First-principles data

At the DFT-PBEsol level, C40 NbSi2 shows a DOS within ~0.2 eV of EF of 0.390 states/eV per atom.
According to DFT-PBEsol, the (001) surface plane of TiGeSi [C2/c, #15] (8.6 Å thick layer) has a DOS within ~0.2 eV of EF of 0.859 states/eV per atom.
At the optB88-vdW level, the (010) surface plane of NbWO4 [Cmmm, #65] (7.0 Å thick layer) shows a DOS within ~0.2 eV of EF of 0.464 states/eV per atom.
At the DFT-r2SCAN level, the (010) surface plane of NiPtGeSi [P2_1/m, #11] (5.3 Å thick layer) shows a DOS within ~0.2 eV of EF of 0.538 states/eV per atom.
According to DFT (LDA), the (001) surface plane of epsilon-Ti2N (7.5 Å thick layer) has a DOS within ~0.2 eV of EF of 0.890 states/eV per atom.
At the DFT (LDA) level, the (110) surface plane of IrRu [P4/mmm, #123] (3.8 Å thick layer) shows a DOS within ~0.2 eV of EF of 1.895 states/eV per atom.
According to DFT-PBE, the (111) surface plane of α-Sn [Fd-3m, #227] (slab thickness 11.5 Å, H-passivated) (remark: doubtful) has a DOS within ~0.2 eV of EF of 0.030 states/eV per atom.
At the RPBE level, a slab cut parallel to the (110) plane of Zn2NiPt (~9 Å thick ({101} of the parent tetragonal lattice), outermost Ni replaced by Pd) (remark: doubtful) shows a DOS within ~0.2 eV of EF of 0.322 states/eV per atom.